Computed values

| Crystal | Symmetry | Case | experimental value | Theory | Result |
|---|---|---|---|---|---|
| Mn3Sn | P63/mmc | ferromagnetic (0001) planes stacked antiferromagnetically | - | PBEsol | a 5.370 Å; c-axis lattice parameter 4.284 Å; density 8.800 g/cm3; mean nearest-neighbour distance 2.524 Å |
| HfNb4C2N3 | R3m | at a pressure of 8 GPa | - | PBEsol | a 3.107 Å; c-axis lattice parameter 38.20 Å; density 9.612 g/cm3; mean nearest-neighbour distance 2.184 Å; smallest first-neighbour distance of nitrogen 2.166 Å; longest N–neighbour distance in the first coordination sphere 2.236 Å |
| GdGa2AlO6 | R3 | +1.5% uniaxial strain along [0001] | - | PBEsol | a 5.127 Å; c-axis lattice parameter 13.75 Å; density 6.678 g/cm3; mean nearest-neighbour distance 1.948 Å; smallest first-neighbour distance of gadolinium 2.204 Å; longest Gd–neighbour distance in the first coordination sphere 2.470 Å |
| GeTiO4 | P21 | - | - | PBEsol | a 5.695 Å; lattice parameter b 5.187 Å; c-axis lattice parameter 7.572 Å; density 2.739 g/cm3; mean nearest-neighbour distance 1.764 Å; conventional unit cell angle β 90.31 ° |
| Sn2Pb3Si3 | Pm | (001) in-plane biaxial strain of -2.4% | - | PBE | a 7.447 Å; lattice parameter b 3.880 Å; c-axis lattice parameter 8.600 Å; density 6.303 g/cm3; mean nearest-neighbour distance 2.582 Å; smallest first-neighbour distance of silicon 2.339 Å |
| IrCo3Si4 | R3 | - | - | PBE | a 6.403 Å; c-axis lattice parameter 7.862 Å; density 8.590 g/cm3; mean nearest-neighbour distance 2.345 Å |
| TbFe5Sn | Pnma | - | - | PBE | a 8.169 Å; lattice parameter b 4.996 Å; c-axis lattice parameter 10.40 Å |
| Cr2Co4Ta2Si7 | I4/mmm | - | - | PBE | a 12.35 Å; c-axis lattice parameter 4.916 Å |
| Al3P2As | P3m1 | -0.5% uniaxial strain along [0001] | - | PBEsol | a 3.922 Å; c-axis lattice parameter 9.547 Å; density 2.844 g/cm3; mean nearest-neighbour distance 2.378 Å; smallest first-neighbour distance of phosphorus 2.363 Å; longest P–neighbour distance in the first coordination sphere 2.387 Å |
| PbF2 | P212121 | - | PbF2 (phase not stated): density = 8.24 g/cm³ (298 K) | PBEsol | a 5.115 Å; lattice parameter b 5.170 Å; c-axis lattice parameter 8.036 Å; density 7.663 g/cm3; mean nearest-neighbour distance 2.311 Å; smallest first-neighbour distance of lead 2.310 Å |
| La2YLuO6 | P3m1 | uniaxial [0001] strain of +1% | - | PBE | a 3.790 Å; c-axis lattice parameter 12.18 Å; density 6.991 g/cm3; mean nearest-neighbour distance 2.318 Å; smallest first-neighbour distance of oxygen 2.190 Å; longest O–neighbour distance in the first coordination sphere 3.138 Å |
| WO3 | Pbca | uniaxial [001] strain of +1% | unstrained WO3 (monoclinic, P21/c): density = 7.2 g/cm³ | PBE | a 7.551 Å; lattice parameter b 7.801 Å; c-axis lattice parameter 7.794 Å; density 6.708 g/cm3; mean nearest-neighbour distance 1.817 Å; smallest first-neighbour distance of oxygen 1.795 Å |
| ZrMoN2 | R-3m | - | - | PBE | a 3.197 Å; c-axis lattice parameter 15.05 Å; density 8.048 g/cm3; mean nearest-neighbour distance 2.228 Å; smallest first-neighbour distance of zirconium 2.238 Å; longest Zr–neighbour distance in the first coordination sphere 2.238 Å |
| ordered WS0.75Se1.25 | P3m1 | (0001) in-plane biaxial strain of -1% | - | PBE+D3(BJ) | a 3.199 Å; c-axis lattice parameter 25.16 Å; density 9.134 g/cm3; mean nearest-neighbour distance 2.467 Å; smallest first-neighbour distance of selenium 2.521 Å; longest Se–neighbour distance in the first coordination sphere 2.530 Å |
| Ca3Fe6NiB2 | R-3m | - | - | PBE | a 5.205 Å; c-axis lattice parameter 21.70 Å |
| Gd2Au2GaP | P-6m2 | at a pressure of 2 GPa | - | PBEsol | a 4.301 Å; c-axis lattice parameter 7.522 Å; density 11.15 g/cm3; mean nearest-neighbour distance 2.688 Å; smallest first-neighbour distance of gallium 2.483 Å; longest Ga–neighbour distance in the first coordination sphere 2.483 Å |
| CO2 | C2 | - | CO2 (solid, Pa-3): density = 1.53 g/cm³ (194 K) | PBEsol | a 6.047 Å; lattice parameter b 9.978 Å; c-axis lattice parameter 4.000 Å; density 2.658 g/cm3; mean nearest-neighbour distance 1.386 Å; conventional unit cell angle β 114.3 ° |
| Sr3Cr2Ge2 | Pbcm | - | - | PBE | a 6.349 Å; lattice parameter b 8.710 Å; c-axis lattice parameter 14.07 Å |
| Ta2NbVO10 | Pm | -1.6% biaxial strain in the (001) plane | - | r2SCAN | a 3.859 Å; lattice parameter b 3.720 Å; c-axis lattice parameter 12.88 Å; density 5.980 g/cm3; mean nearest-neighbour distance 1.839 Å; smallest first-neighbour distance of vanadium 1.606 Å |
| FeNi5 | P-3m1 | at a pressure of 2 GPa | - | PBE | a 2.487 Å; c-axis lattice parameter 12.22 Å; density 8.864 g/cm3; mean nearest-neighbour distance 2.482 Å; smallest first-neighbour distance of iron 2.487 Å; longest Fe–neighbour distance in the first coordination sphere 2.499 Å |
| ScNbIr6B | F-43m | - | - | PBE | a 8.039 Å; density 16.65 g/cm3; mean nearest-neighbour distance 2.251 Å |
| RbLiVO3 | Cmcm | - | - | PBE+U | a 5.470 Å; lattice parameter b 12.88 Å; c-axis lattice parameter 5.420 Å |
| Mn3Sb4O6F6 | I-43m | - | - | PBE+U | a 8.550 Å |
| Al4Se3S | P3m1 | -0.8% biaxial strain in the (0001) plane | - | PBE+D3(BJ) | a 3.654 Å; c-axis lattice parameter 16.19 Å; density 3.342 g/cm3; mean nearest-neighbour distance 2.409 Å; smallest first-neighbour distance of selenium 2.431 Å; longest Se–neighbour distance in the first coordination sphere 2.432 Å |